crystal & space group & system & method & remark & result \\
\hline
C-type yttrium(III) oxide & - & calcium replacing yttrium (Ca_Y), charge -1, on the Y site with 6 O at 2.28 Å, atom: O with 3 Y at 2.21 to 2.30 Å and 1 Ca at 2.37 Å, 2.4 Å from the defect & HSE06 ΔSCF on r²SCAN geometries & such values missed their lab check & O 1s BE shift vs. pristine crystal -0.57 eV \\
gaseous Ga(NH3) & - & name: amminegallium & binary-encounter-Bethe (BEB) theory on G0W0 levels//ωB97X-D3(BJ) & not checked against measurements & electron energy at which the ionization cross section peaks 56 eV \\
wurtzite beryllia & P63mc & pair made of boron replacing beryllium and fluorine replacing oxygen (B_Be–F_O), charge -1, C1 symmetry, atom: the defect's B, with 2 O and 2 Be as neighbours & DFT (r2SCAN) & - & on-site force constant along the stiffest axis (all other atoms fixed) 30.8 eV/Å²; middle eigenvalue of the on-site force-constant matrix with all other atoms held fixed 16.6 eV/Å²; smallest eigenvalue of the on-site force-constant matrix with all other atoms held fixed 11.7 eV/Å² \\
GaP (F-43m) with O on 1.56% of the P sites (3.9×10²⁰ cm⁻³) & - & periodic array of neutral dopants, at the undoped r2SCAN lattice, no spin-orbit coupling & TASK on r²SCAN geometries & not checked against measurements; a negative gap means that bands overlap & calculated eigenvalue gap between occupied and empty bands of the doped system on the k-mesh used -0.118 eV \\